With GGA-PBEsol, we obtain for the band of the antisymmetric deformation of CH3 bonded to Si (6 modes per cell) at the reacting site before the step O-SiMe3* + AlMe3 → O-AlMe2* + SiMe4 (earlier: SiMe3(NMe2) binds at O-H and loses NMe2 as HNMe2) on alpha-cristobalite SiO2 (101) surface carrying 4.9 × 10¹⁴ single silanols/cm² (simulation cell of 1.6 nm²) (remark: such values missed their lab check in r2SCAN+rVV10) a harmonic wavenumber (intensity-weighted mean) of 1388 cm-1.